First-principles data

Formula  Space group  Method  Shear elastic modulus [GPa]  E [GPa]  measured
CdVO₃  Pnma, orthorhombic  r2SCAN  34.3  92  -
NaLiCdO2  P3m1  r2SCAN  27  73  -
Hf₈C₃N₄  C2/m, monoclinic  r2SCAN  174  422  -
AgMgGaSe₃  C222₁, orthorhombic  r2SCAN+rVV10  17  47  -
Sr₃N₂  Ia3̄, cubic  r2SCAN  24  62  -
Zn₃MnS₄  P3m1, trigonal  r2SCAN  30  78  -
AcNb₄O₆  P4/mmm, tetragonal  r2SCAN  121  307  -
antifluorite K2O  Fm-3m  r2SCAN  14.8  39  -
wurtzite CdSe  P6₃mc, hexagonal  r2SCAN+rVV10  14  38.6  shear modulus = 15.3 GPa, Young's modulus = 50 GPa
Hf₅Ga₃  I4/mcm, tetragonal  PBEsol  69  175  -
YCo₃Ni₂  P6/mmm, hexagonal  r2SCAN  43  116  -
SrZnGe₂  Cmcm, orthorhombic  r2SCAN  31  79  -
NbMn₆Ge₆  P6/mmm, hexagonal  r2SCAN  105  256  -
Co₃In₂Sn₂  Immm, orthorhombic  r2SCAN  62  159  -
CaCuO₂  Cmmm, orthorhombic  r2SCAN+U  40  109  -
Si₂BP  I4̄2d, tetragonal  r2SCAN  106  247  -
Mg3Ag7Hg2  P4/mmm  r2SCAN  16  45  -
Ni₂MnGa  I4/mmm, tetragonal  r2SCAN  69  183  -
Ba₃Mn₂O₈  R3̄m, rhombohedral  r2SCAN  35  91  -
Ca₆MoO₈  Fm3̄m, cubic  r2SCAN+rVV10  74  182  -
Mn₅FeCo₆  Cmmm, orthorhombic  r2SCAN  115  291  -
Na3AsS4  I-43m  r2SCAN  5  15  -
Na2Mn3O7  P-1  r2SCAN+U  34  90  -
monoclinic FeGe  -  r2SCAN  67  167  -
TiSnF₆  Fm3̄m, cubic  r2SCAN  15  41  -
Al₂(CN₂)₃  R3̄c, rhombohedral  r2SCAN  58  149  -
K₃Au₃Sb₂  R3̄m, rhombohedral  r2SCAN+rVV10  12  31  -
CdMn₂I₆  P3̄1m, trigonal  r2SCAN+U+rVV10  10  26  -
Ba₂MgTe₃  Pnma, orthorhombic  r2SCAN  17  44  -
AsTe₅  Cmmm, orthorhombic  r2SCAN+rVV10  13  36  -
CuBe₄Al  F4̄3m, cubic  r2SCAN  118  272  -
K₂BaSb₂O₇  I4/mmm, tetragonal  r2SCAN  54  137  -